Ce2CoGe (P21/m); DFT-r2SCAN; magnetization 0.15 T; spin polarisation at the Fermi level 58 %